Calculated properties

MgAuZn2 (space group I-4m2) by r2SCAN -> L* value 92, CIELAB a* -2, colour coordinate b* 1, chroma (C*ab) 2
Ba2Mg3ZnSn4 (space group P-4m2) by r2SCAN -> L* value 77, CIELAB a* -3, colour coordinate b* -5, chroma (C*ab) 6
Ca8RhAg2 (space group C2/m) by r2SCAN -> L* value 84, CIELAB a* 0.00, colour coordinate b* 8, chroma (C*ab) 8
InNb6Te8 (space group P-6) by r2SCAN -> L* value 73, CIELAB a* 0.00, colour coordinate b* 2, chroma (C*ab) 2
CaCoSi2 (space group Cmcm) by r2SCAN -> L* value 71, CIELAB a* 6, colour coordinate b* 4, chroma (C*ab) 7
BaLaIr (space group R-3m) by r2SCAN+rVV10 -> L* value 66, CIELAB a* 2, colour coordinate b* -3, chroma (C*ab) 4
Y2Au4Zn3 (space group Cmce) by r2SCAN -> L* value 84, CIELAB a* 2, colour coordinate b* 5, chroma (C*ab) 5
YAgAu2 (space group Fm-3m) by r2SCAN -> L* value 90, CIELAB a* -5, colour coordinate b* 20, chroma (C*ab) 20
Ti5VC3 (space group C2/m) by r2SCAN -> L* value 74, CIELAB a* -1, colour coordinate b* 0.00, chroma (C*ab) 1
HfTaFe2 (space group P4/mmm) by r2SCAN -> L* value 78, CIELAB a* 0.00, colour coordinate b* 1, chroma (C*ab) 1
Gd2FeCo2 (space group Immm) by r2SCAN -> L* value 77, CIELAB a* 1, colour coordinate b* 0.00, chroma (C*ab) 1
Pd5ZnAs (space group P4/mmm) by r2SCAN -> L* value 82, CIELAB a* -1, colour coordinate b* 2, chroma (C*ab) 2